DFT-r2SCAN gives a (105)-oriented α-tungsten monoboride surface in I41/amd an electron work function of 4.96 eV. r²SCAN+rVV10 predicts that a (0001)-oriented trigonal Y3C2 surface in P-3m1 has an electron work function of 3.67 eV. DFT-r2SCAN predicts that a (001)-oriented tetragonal hafnia surface in P42/nmc has an E_surf of 1.42 J/m². DFT-r2SCAN predicts that Ho2IrGe in P21/m has a crystallographic density Dx of 11.29 g/cm^3, an energy relative to competing phases of 19 meV/atom and an electronic DOS g(EF) of 0.65 per eV per atom. DFT-r2SCAN gives the dilute limit of Ru doping in rhombohedral molybdenum triboride in R-3m a solution energy of Ru of 0.60 eV, a Ru solution enthalpy at saturation of 1.54 eV and a Ru solute misfit volume ΔV of -0.3 Å3. DFT-HSE06 predicts that orthorhombic silicon monosulfide in Cmc21 has a calculated direct gap Eg^dir of 0.90 eV. DFT-HSE06 predicts that monoclinic Mg4SiS6 in Cc has a total magnetic moment per atom of 0.00 Bohr magnetons per atom. r²SCAN+rVV10 gives monoclinic CrIn31Sn16Se16 in P2 (remark: the magnetic order is undecided) a largest atomic magnetic moment of 3.37 Bohr magnetons, a magnetization of 0.00 T, an absolute DOS spin polarization at EF of 0.00 % and a min(E_non-FM) − EFM of -3 meV per magnetic atom.